According to r2SCAN with spin–orbit coupling, Na2Nb2O5Cl2 (I4/mmm) has a valence spin splitting of 0.00 meV, a valence spin splitting coefficient α of 0.00 eV Å, a conduction spin splitting of 0.00 meV and a conduction spin splitting coefficient α of 0.00 eV Å. According to r2SCAN+rVV10, FeIn2Te4 (I-4) has a volume of 33.4 Å³/atom. According to r2SCAN shifted to the HSE06 gap, lithium thallium palladium fluoride (LiTl2PdF6) (I4/mmm) has a refractive index at 589 nm (across c) of 2.00 and a refractive index at 589 nm (along c) of 1.93. At the r2SCAN+rVV10 level, C15H19NO2 (P-1) shows a nearest neighbours (C–H) of 1.08 Å, a nearest neighbours (C–O) of 1.23 Å and a nearest neighbours (C–N) of 1.36 Å. According to HSE06, strontium palladium scandium oxide (Sr2PdScO6) (P21/c) has a sizes of the largest moments within atomic spheres (Pd) of 0.34 μB and a sizes of the largest moments within atomic spheres (O) of 0.13 μB. According to r2SCAN, the Ca-La-Rh compound Ca2La3Rh2 (C2/m) has a width of hyperbolic range of 0.00 eV and a mean interband ε2 from 800 to 2500 nm of 36. At the r2SCAN level, yttrium palladium gallium silicide (Y2Pd4GaSi3) (P-4m2) shows an interband ε2 (0.5 eV) of 77, an interband ε2 (0.75 eV) of 39, an interband ε2 (1 eV) of 28, an interband ε2 (1.25 eV) of 18, an interband ε2 (1.5 eV) of 14 and an interband ε2 (2 eV) of 11. According to r2SCAN, Sc3NiAu2Zn3 (P-62m) has a unscreened plasma energy of free electrons of 4.59 eV, a least unscreened plasma energy over polarisations of 3.98 eV, a lowest plasmon of 12.36 eV, a plasmonic quality −ε1/ε2 at 633 nm of 0.36, a sunlight absorbed by an opaque piece of 37 % and a daylight through a 10 nm film of 26 %.